First-principles data

compound & symmetry & method & E$_{form}$ [eV per atom] \\
\hline
Rb2ClBr & P4mm & PBE & -1.86 \\